First-principles data

Be3GePN5 (space group Pna21) was studied in DFT-r2SCAN, where its incompressibility equals 221 GPa.
Within r2SCAN+U, MnSb2SiO6 (space group P-1) is found to have an incompressibility of 32 GPa.
Al4O2(BO4)(BO3) (space group Cmc21) was studied in DFT-r2SCAN, where its incompressibility equals 172 GPa.
Within DFT-r2SCAN, TiAg2Au (space group P4/nmm) is found to have an incompressibility of 125 GPa.
Y2MgPtW2O12 (space group P21) was studied in DFT-r2SCAN, where its incompressibility equals 171 GPa.
HfMnP (space group Pnma) was studied in DFT-r2SCAN, where its incompressibility equals 177 GPa.
Ra2PO2N2H (space group P212121) was studied in r2SCAN+D4, where its incompressibility equals 72 GPa.
Co2Ni5Ga4Sb4 (space group R3m) was studied in r2SCAN+rVV10, where its incompressibility equals 143 GPa.
Cu2HfO4 (space group I41/a) was studied in r2SCAN+U, where its incompressibility equals 220 GPa.
B7AsO12 (space group P21/c) was studied in DFT-r2SCAN, where its incompressibility equals 17 GPa.
Within DFT-r2SCAN, KSiAsTe (space group Pca21) is found to have an incompressibility of 25 GPa.
Ca2ZnGa (space group Pmc21) was studied in DFT-r2SCAN, where its incompressibility equals 38 GPa.
In3TeSe2 (space group P63cm) was studied in r2SCAN+rVV10, where its incompressibility equals 25 GPa.
Within DFT-r2SCAN, NiHf2S4 (space group P-3m1) is found to have an incompressibility of 78 GPa.
Within DFT-PBEsol, La2Th2TiN5 (space group Immm) is found to have an incompressibility of 157 GPa.
La4Ga2O (space group I4/mmm) was studied in DFT-r2SCAN, where its incompressibility equals 59 GPa.
Within r2SCAN+U, pyrochlore Y2V2O7 is found to have an incompressibility of 211 GPa.
Lu2HfS5 (space group C2/m) was studied in r2SCAN+D4, where its incompressibility equals 49 GPa.
Within DFT-r2SCAN, CaY12Zr2TcO24 (space group R-3) is found to have an incompressibility of 148 GPa.
NiFe5O9 (space group P-1) was studied in r2SCAN+U, where its incompressibility equals 208 GPa.
Within DFT-r2SCAN, Mo3Ni20B6 (space group Imm2) is found to have an incompressibility of 262 GPa.
Within DFT-r2SCAN, TiNiB2 (space group Cmcm) is found to have an incompressibility of 259 GPa.
Within DFT-r2SCAN, Ra3GaN3 (space group Pnma) is found to have an incompressibility of 31 GPa.
Within r2SCAN+U, Zn2Fe3RhO8 (space group P4332) is found to have an incompressibility of 189 GPa.